Simulation summary

HSE06 on r2SCAN geometries predicts that an O atom (bonded to 3 Ga; 3.17 Å from the defect) at interstitial H (charge -1; as H on metal; nearest metals Zn at 1.7 Å, In at 1.9 Å, Zn at 2.7 Å, In at 2.9 Å and Ga at 3.3 Å) in amorphous InGaZnO4 (remark: such values missed their lab check; a learned potential made the glass; usually not the lowest form at this charge; includes a lasting rearrangement of the glass) has a quadrupole coupling C_Q of ¹⁷O of 5.05 MHz.